With SevenNet-0 (machine-learned potential), we obtain for AgGe2AsP2 (space group Cc) a highest zone-centre vibration of the computed cell of 303.7 cm⁻¹ and an energy of mixing from AgGe2P3 and AgGe2As3 in the Cc structure of -7.645 meV/atom. Calculations on orthorhombic BiMoO4 (space group Pnc2, orthorhombic) with HSE06 yield a calculated band gap of 0.72 eV. Calculations on hexagonal Sn2In3RhSr3(10-10) (space group P-62m, hexagonal) (t_film = 13.3 Å) with HISS yield a density of states within about 0.2 eV of the Fermi level of 0.516 states/eV per atom. Calculations on Pb2CdSnTe4 (space group P4mm) with HSE06 yield a density of states within about 0.2 eV of the Fermi level of 0.041 states/eV per atom. With HSE06, we obtain for Cd2ZnS3 (space group Cc) a formation energy of -0.80 eV/atom. With HSE12, we obtain for tetragonal AuKC2(110) (space group P4/mmm, tetragonal) (t_film = 9.0 Å) a calculated band gap of 3.18 eV. With PBEsol, we obtain for Be2Zn2Te3S (space group Cm) a volume of 22.8 Å³/atom. With PET-MAD-S 1.6 (machine-learned potential), we obtain for rhombohedral SnC (space group R-3m, rhombohedral) a volume of 16.5 Å³/atom. Calculations on tetragonal LaSbO4 (space group I41/a, tetragonal) with optB88-vdW (remark: doubtful: it includes the strain energy of another functional's geometry) yield a formation energy of -2.43 eV/atom. Calculations on tetragonal Nb2TiHfGe2 (space group I4mm, tetragonal) with PET-OMat-S (machine-learned potential) yield an elastic constant C44 of 56.06 GPa, a Poisson's ratio (Hill average) of 0.312, a longitudinal speed of sound in a polycrystal of 5.120 km/s, a transverse speed of sound in a polycrystal of 2.677 km/s and an elastic Debye temperature of 340.7 K. With r2SCAN, we obtain for a Li-for-Mg substitution (4-fold site) in β′-Mg9Si5 (substituted fraction x = 1/18) a lattice constant a of 7.165 Å, a lattice constant c of 12.12 Å, a mean distance from the doped site to its 4 nearest neighbours of 2.740 Å and a change in volume per atom of -0.780 %. With r2SCAN, we obtain for an Au-for-Pd substitution in tetragonal Zn6PdCo (space group P4/mmm, tetragonal) (substituted fraction x = 1/4) a substitution energy of 0.94 eV. Calculations on La2Zn2CdGa2 (space group C2/m) with SevenNet-0 (machine-learned potential) yield a transverse speed of sound in a polycrystal of 1.438 km/s and an elastic Debye temperature of 170.6 K. With HSE12s, we obtain for rhombohedral NiTaSi(11-20) (space group R-3m, rhombohedral) (t_film = 5.8 Å) a work function of 4.28 eV. Calculations on HfTiTe4 (space group Imma) with HSE06 yield a calculated band gap of 0.00 eV. Calculations on cubic ZnCuLaMg (space group F-43m, cubic) with HISS yield a calculated band gap of 0.00 eV. With PBEsol, we obtain for tetragonal Sn3AuBa(100) (space group I4mm, tetragonal) (t_film = 10.0 Å) a calculated band gap of 0.00 eV. Calculations on monoclinic Zn2Ca3Sr4(010) (space group C2/m, monoclinic) (t_film = 6.3 Å) with PBEsol yield a surface energy of 0.51 J/m2. Calculations on tetragonal ordered Zr0.5Ti0.5O2(100) (space group P-421m, tetragonal) (t_film = 9.4 Å) with LDA yield an electron affinity of 4.81 eV. Calculations on monoclinic Al10Cu2MoFeLa2 (space group C2, monoclinic) with PBEsol yield a volume of 17.7 Å³/atom. With PBEsol, we obtain for a film with its surfaces parallel to the (110) planes of ZnW2Ti3 (t ≈ 9 Å, outermost Ti atoms replaced with Zr) a work function of 4.26 eV. Calculations on the (110) surface of MgScRhPd (space group F-43m) (11.2 Å film) with vdW-DF3-opt1 yield a density of states within about 0.2 eV of the Fermi level of 0.518 states/eV per atom. Calculations on a Cu-for-Au substitution in cubic In4Au3 (space group I-43d, cubic) (substituted fraction x = 1/12) with r2SCAN (remark: doubtful) yield a density of states within about 0.4 eV of the Fermi level of 0.282 states/eV per atom. Calculations on hexagonal Cu2Ta(11-20) (space group P6/mmm, hexagonal) (t_film = 4.2 Å) with r2SCAN+SOC yield a work function of 4.66 eV.